Simulation summary

We ran r²SCAN+U+rVV10 on RbHg2MnCl8 (P-1) and found that its cell volume per atom is 26.0 Å³ per atom.
We ran DFT (r2SCAN) on Ca2Pd4ZnGe3 (P-4m2) and found that its free-carrier plasma energy without interband screening is 5.14 eV, its lowest bare plasma energy over all polarisations is 4.48 eV, its energy of the lowest-lying plasmon is 12.92 eV, its negative of the ratio of the real to the imaginary part of the permittivity at 633 nm is 0.95, its absorptance averaged over the solar spectrum in the opaque limit is 32 % and its daylight transmittance of a 10 nm film is 39 %.
When Zr6In2ON (I4/mmm) is calculated with DFT (r2SCAN), the cell volume per atom is 18.4 Å³ per atom.
We ran DFT (r2SCAN) on Ba3TmRu2O9 (P63/mmc) and found that its total mag. moment w/o 4f contribution is 0.00 μB per formula unit.
When SbCl2F5 (P-1) is calculated with r²SCAN+rVV10, the mean atoms-in-molecules (AIM) charge on Sb is 3.38 e, the mean atoms-in-molecules (AIM) charge on Cl is 0.01 e and the mean atoms-in-molecules (AIM) charge on F is -0.68 e.
We ran DFT (r2SCAN) on VCo2Pt6 (Fmmm) and found that its elastic constant C44 is 102 GPa, its elastic constant C55 is 173 GPa and its elastic constant C66 is 105 GPa.
We ran DFT (r2SCAN) on LiNi3Si (Cmcm) and found that its EFG Vzz (Li) is -0.03 ×10²¹ V/m², its EFG Vzz (Si) is 0.78 ×10²¹ V/m² and its Si-site field-gradient asymmetry parameter is 0.41.
We ran DFT (r2SCAN) on CuCrHfS4 (Imma) and found that its elastic constant C44 is 43.9 GPa, its elastic constant C55 is 50.0 GPa and its elastic constant C66 is 34.0 GPa.
When SrLuCuSe2S (Cmcm) is calculated with DFT (r2SCAN), the cell volume per atom is 22.6 Å³ per atom.
When C11H14N2O6S (P21) is calculated with r²SCAN+rVV10, the mh* along a is 4.2 m0.
We ran DFT (r2SCAN) on Pd2Zn (P-3m1) and found that its free-carrier plasma energy without interband screening is 4.65 eV, its lowest bare plasma energy over all polarisations is 4.47 eV, its negative of the ratio of the real to the imaginary part of the permittivity at 633 nm is 0.33, its absorptance averaged over the solar spectrum in the opaque limit is 37 %, its daylight transmittance of a 10 nm film is 26 % and its bandwidth of hyperbolic dispersion is 0.00 eV.
We ran DFT (r2SCAN) on ZrMoGa (Imma) and found that its free-carrier plasma energy without interband screening is 4.27 eV, its lowest bare plasma energy over all polarisations is 4.04 eV, its energy of the lowest-lying plasmon is 18.81 eV, its negative of the ratio of the real to the imaginary part of the permittivity at 633 nm is 0.10, its absorptance averaged over the solar spectrum in the opaque limit is 40 % and its daylight transmittance of a 10 nm film is 19 %.
We ran hybrid DFT (HSE06) on CsMnInBr4 (P21/m) and found that its largest absolute integrated magnetization in any Mn atomic sphere is 4.39 μ_B.
When Sr2CuIn3 (Fmmm) is calculated with DFT (r2SCAN), the resistivity–mean free path product along the worst axis is 25.5 ×10⁻¹⁶ Ω m².
We ran r²SCAN+rVV10 on CdI2-type platinum dioxide and found that its Pt 5d orbital occupancy per atom is 7.7, its band center ε_5d − E_VBM of occupied Pt states is -3.77 eV, its O 2p orbital occupancy per atom is 4.8 and its band center ε_2p − E_VBM of occupied O states is -4.32 eV.
When silver orthophosphate (Ag3PO4) (C2/c) is calculated with DFT (r2SCAN), the electron DOS mass mde is 0.62 m0, the effective density of states in the conduction band at 300 K is 1.2e+19 cm^-3, the ΔE to next CB is 1.87 eV, the hole effective mass is 1.7 m0, the valence band DOS mass is 2.7 m0 and the effective valence band density of states (300 K) is 1.1e+20 cm^-3.
We ran DFT (r2SCAN) on Ba3Rh2Ga9 (Immm) and found that its imaginary part of the dielectric constant due to interband transitions at 3 eV is 11 and its imaginary part of the dielectric constant due to interband transitions at 5 eV is 7.2.
When La2AuGa (P4/mmm) is calculated with DFT (r2SCAN), the Fermi-level density of states g(EF) in the presence of SOC is 0.74 per eV per atom.
We ran r²SCAN+U on Rb2SrPuBr8 (P-1) and found that its magnetization M is 0.33 Bohr magnetons per atom.
When C8H12FN7O3 (P-1) is calculated with r²SCAN+rVV10, the hole effective mass at 9° from the c* axis is 8.3 m0, the hole eff. mass (5° from [110]) is 16 m0 and the hole eff. mass (8° from [1−10]) is 28 m0.
When Sr4Sb2O (P21/m) is calculated with r²SCAN+rVV10, the elastic constant C11 is 54.1 GPa, the elastic constant C12 is 14.0 GPa, the elastic constant C13 is 21.9 GPa, the elastic constant C22 is 49.7 GPa, the elastic constant C23 is 15.7 GPa and the elastic constant C33 is 80.1 GPa.
We ran r²SCAN+U+rVV10 on Cr3SeI6Br (P3m1) and found that its me* in the ab plane is 0.68 m0 and its effective mass of electrons along the crystallographic c axis is 1.6 m0.
We ran DFT (r2SCAN) on SrMgAgSn2 (I-4m2) and found that its imaginary part of the dielectric constant due to interband transitions at 3 eV is 12 and its imaginary part of the dielectric constant due to interband transitions at 5 eV is 5.9.
When CsKPo (P4/nmm) is calculated with r²SCAN+rVV10, the electron DOS mass mde is 0.24 m0, the effective density of states in the conduction band at 300 K is 2.9e+18 cm^-3, the ΔE to next CB is 0.96 eV, the hole effective mass is 2.0 m0, the valence band DOS mass is 4.2 m0 and the effective valence band density of states (300 K) is 2.1e+20 cm^-3.